Computed values

Calculations on tetragonal Cd3BN3 (space group P4/mmm, #123) with r²SCAN yield a lowest optical phonon at the zone centre (negative if imaginary) of 55.90 cm⁻¹.
With MACE-MPA-0 (machine-learned potential), we obtain for 2H-AgGaO2 (space group P63/mmc, #194) a lowest optical phonon at the zone centre (negative if imaginary) of 47.97 cm⁻¹.
With MACE-MPA-0 (machine-learned potential), we obtain for NbRuIr2 (space group P4/mmm) a lowest optical phonon at the zone centre (negative if imaginary) of 120.7 cm⁻¹.
With PET-MAD-S 1.6 (machine-learned potential), we obtain for tetragonal CsZnBi (space group P4/nmm, #129) a lowest optical phonon at the zone centre (negative if imaginary) of 37.16 cm⁻¹.
With PET-OMat-S (machine-learned potential), we obtain for tetragonal Mn3PtPd2 (space group P4/mmm, #123) (remark: not the ground state) a lowest optical phonon at the zone centre (negative if imaginary) of 74.07 cm⁻¹.
Calculations on SrMnZnSb (space group P4/nmm) with GGA-PBEsol (remark: not the ground state) yield a lowest optical phonon at the zone centre (negative if imaginary) of 40.70 cm⁻¹.
With r²SCAN, we obtain for tetragonal Y2Co5As2 (space group P4/mmm, #123) (remark: doubtful) a lowest optical phonon at the zone centre (negative if imaginary) of 74.82 cm⁻¹.
With MACE-MPA-0 (machine-learned potential), we obtain for tetragonal La2ErAg (space group I4/mmm, #139) a lowest optical phonon at the zone centre (negative if imaginary) of 40.78 cm⁻¹.
With SevenNet-0 (machine-learned potential), we obtain for monoclinic MoPdS4 (space group P21/c, #14) a lowest optical phonon at the zone centre (negative if imaginary) of 23.77 cm⁻¹.
With GGA-PBEsol, we obtain for hexagonal PtAs (space group P63/mmc, #194) a lowest optical phonon at the zone centre (negative if imaginary) of 45.84 cm⁻¹.
Calculations on Pd2CuSn (space group P4/mmm) (on the lattice of Pd2AgSn) with MACE-MPA-0 (machine-learned potential) yield a lowest optical phonon at the zone centre (negative if imaginary) of 45.92 cm⁻¹.
With GGA-PBEsol, we obtain for tetragonal TiMn2Ga (space group P4/mmm, #123) (remark: doubtful) a lowest optical phonon at the zone centre (negative if imaginary) of 172.7 cm⁻¹.
Calculations on C4H12F4O2Se2Sn2 (space group P-1) (at 2 GPa) with r2SCAN+D3(BJ) yield a lowest optical phonon at the zone centre (negative if imaginary) of 57.04 cm⁻¹.
With PET-MAD-S 1.6 (machine-learned potential), we obtain for monoclinic SbSc3S4Te2 (space group Cm, #8) a lowest optical phonon at the zone centre (negative if imaginary) of 38.47 cm⁻¹.
With rev-vdW-DF2, we obtain for trigonal Ac2SiCl2 (space group P-3m1, #164) a lowest optical phonon at the zone centre (negative if imaginary) of 64.91 cm⁻¹.
Calculations on Li2CdGeSe2Te2 (space group Fmm2) with PET-OMAD-S (machine-learned potential) yield a lowest optical phonon at the zone centre (negative if imaginary) of 39.36 cm⁻¹.
With GGA-PBEsol, we obtain for tetragonal ordered Ba0.5Sr0.5Ca2PBi (space group I4mm, #107) a lowest optical phonon at the zone centre (negative if imaginary) of 15.39 cm⁻¹.
Calculations on triclinic C14H22Cl2Cu2N4O2 (space group P-1, #2) with rVV10 yield a lowest optical phonon at the zone centre (negative if imaginary) of 41.64 cm⁻¹.
With PET-OMat-S (machine-learned potential), we obtain for tetragonal Ni3AgIn5 (space group I-4m2, #119) a lowest optical phonon at the zone centre (negative if imaginary) of 57.99 cm⁻¹.
Calculations on monoclinic AuSb3O6 (space group P2/m, #10) with WC yield a lowest optical phonon at the zone centre (negative if imaginary) of 26.31 cm⁻¹.
Calculations on rhombohedral Ag3Cu3Al (space group R3m, #160) with EAM (force field) yield a lowest optical phonon at the zone centre (negative if imaginary) of 36.68 cm⁻¹.
With GGA-PBEsol, we obtain for monoclinic CsCuAs (space group C2/m, #12) a lowest optical phonon at the zone centre (negative if imaginary) of 33.53 cm⁻¹.
With SevenNet-l3i5 (machine-learned potential), we obtain for VCr2AlB4 (space group Pmmm) a lowest optical phonon at the zone centre (negative if imaginary) of 159.7 cm⁻¹.
Calculations on triclinic AgHg2AlSe2S2 (space group P1, #1) with PET-OMAD-S (machine-learned potential) yield a lowest optical phonon at the zone centre (negative if imaginary) of 19.81 cm⁻¹.